Calculated properties

[PET-MAD, on structures that it relaxed and DFT didn't] FePd2Au (P4/mmm), (001) surface (remark: on the Pd side of (001), next to Pd): barrier to splitting gaseous H2 by a learned potential, which relaxed the structures = 0.20 eV, transition-state energy for splitting H2 by a learned potential, which relaxed the structures = 0.20 eV, energy of H2's fragments side by side by a learned potential, which relaxed the structures = -0.21 eV
[PET-MAD, on structures that it relaxed and DFT didn't] B2 ScRh (Pm-3m), (1 1 0) surface plane (remark: on (110)): barrier to splitting gaseous H2 by a learned potential, which relaxed the structures = 0.00 eV
[PET-MAD, on structures that it relaxed and DFT didn't] ZrPt2Cu (Pmmn), (001) surface (remark: on (001), next to Pt): barrier to splitting gaseous H2 by a learned potential, which relaxed the structures = 0.05 eV, barrier to splitting adsorbed H2 by a learned potential, which relaxed the structures = 0.27 eV, transition-state energy for splitting H2 by a learned potential, which relaxed the structures = 0.05 eV
[PET-MAD, on structures that it relaxed and DFT didn't] tetragonal Mn3Ni12Sb (P4/mmm), (0 0 1) surface plane (remark: on (001), with the saddle 0.03 eV below the gas): barrier to splitting gaseous H2 by a learned potential, which relaxed the structures = 0.00 eV
[PET-MAD, on structures that it relaxed and DFT didn't] cubic ScNi4Zn (F-43m), (1 1 1) surface plane (remark: on the Zn side of (111), with the saddle 0.71 eV below the gas): barrier to splitting gaseous H2 by a learned potential, which relaxed the structures = 0.00 eV
[PET-MAD, on structures that it relaxed and DFT didn't] orthorhombic NbNiP (Pnma), (2 1 0) surface plane (remark: on (210), with the saddle 0.01 eV below the gas): barrier to splitting gaseous H2 by a learned potential, which relaxed the structures = 0.00 eV
[PET-MAD, on structures that it relaxed and DFT didn't] tetragonal UNiRu2 (P4/mmm), (1 1 1) surface plane (remark: on (111)): barrier to splitting gaseous H2 by a learned potential, which relaxed the structures = 0.00 eV
[PET-MAD, on structures that it relaxed and DFT didn't] hexagonal La6CoPd2 (P-62m), (11-20) surface plane (remark: on the first side of (11−20)): barrier to splitting gaseous H2 by a learned potential, which relaxed the structures = 0.00 eV
[PET-MAD, on structures that it relaxed and DFT didn't] cubic Cu6MgO8 (Fm-3m), (1 1 1) surface plane (remark: on the second side of (111), next to Cu and O): barrier to splitting gaseous H2 by a learned potential, which relaxed the structures = 0.42 eV, barrier to splitting adsorbed H2 by a learned potential, which relaxed the structures = 0.60 eV, transition-state energy for splitting H2 by a learned potential, which relaxed the structures = 0.42 eV, energy of H2's fragments side by side by a learned potential, which relaxed the structures = -0.35 eV
[PET-MAD, on structures that it relaxed and DFT didn't] orthorhombic Cr2V3O12 (Pbcn), (0 0 1) surface plane (remark: on (001), next to O): barrier to splitting gaseous H2 by a learned potential, which relaxed the structures = 1.538 eV, barrier to splitting adsorbed H2 by a learned potential, which relaxed the structures = 1.59 eV, transition-state energy for splitting H2 by a learned potential, which relaxed the structures = 1.54 eV, energy of H2's fragments side by side by a learned potential, which relaxed the structures = 0.18 eV
[PET-MAD, on structures that it relaxed and DFT didn't] tetragonal ordered Hf0.8Zr0.2C (I4/m), (3 1 0) surface plane (remark: on (310), next to C and Hf): barrier to splitting gaseous H2 by a learned potential, which relaxed the structures = 0.51 eV, transition-state energy for splitting H2 by a learned potential, which relaxed the structures = 0.51 eV, energy of H2's fragments side by side by a learned potential, which relaxed the structures = 0.17 eV
[PET-MAD, on structures that it relaxed and DFT didn't] rhombohedral Co2Ir3 (R-3m), (0001) surface plane (remark: on (0001), nearest to Ir): barrier to splitting gaseous H2 by a learned potential, which relaxed the structures = 0.01 eV, transition-state energy for splitting H2 by a learned potential, which relaxed the structures = 0.01 eV
[PET-MAD, on structures that it relaxed and DFT didn't] monoclinic Cu2CoO5 (C2/c), (1 0 -1) surface plane (remark: on (10−1)): barrier to splitting gaseous H2 by a learned potential, which relaxed the structures = 0.00 eV
[PET-MAD, on structures that it relaxed and DFT didn't] orthorhombic iron monoboride (Cmcm), (1 1 1) surface plane (remark: on (111), with the saddle 0.58 eV below the gas): barrier to splitting gaseous H2 by a learned potential, which relaxed the structures = 0.00 eV
[PET-MAD, on structures that it relaxed and DFT didn't] tetragonal Ta4GaB (P4/mcc), (1 0 0) surface plane (remark: on (100), with the saddle 0.49 eV below the gas): barrier to splitting gaseous H2 by a learned potential, which relaxed the structures = 0.00 eV
[PET-MAD, on structures that it relaxed and DFT didn't] CrWO4 (Cmmm), (010) surface (remark: on (010), next to Cr and O): barrier to splitting gaseous H2 by a learned potential, which relaxed the structures = 1.24 eV, barrier to splitting adsorbed H2 by a learned potential, which relaxed the structures = 1.81 eV, transition-state energy for splitting H2 by a learned potential, which relaxed the structures = 1.24 eV, energy of H2's fragments side by side by a learned potential, which relaxed the structures = 0.58 eV
[PET-MAD, on structures that it relaxed and DFT didn't] CsCl-type IrGa, (1 1 0) surface plane (remark: on (110)): barrier to splitting gaseous H2 by a learned potential, which relaxed the structures = 0.00 eV
[PET-MAD, on structures that it relaxed and DFT didn't] MAX-phase V2GaN, (10-10) surface plane (remark: on (10−10), next to V): barrier to splitting gaseous H2 by a learned potential, which relaxed the structures = 0.158 eV, barrier to splitting adsorbed H2 by a learned potential, which relaxed the structures = 0.35 eV, transition-state energy for splitting H2 by a learned potential, which relaxed the structures = 0.16 eV
[PET-MAD, on structures that it relaxed and DFT didn't] hexagonal Lu2Mn12P7 (P-6), (10-10) surface plane (remark: on the Mn2P side of (10−10), with the saddle 1.02 eV below the gas): barrier to splitting gaseous H2 by a learned potential, which relaxed the structures = 0.00 eV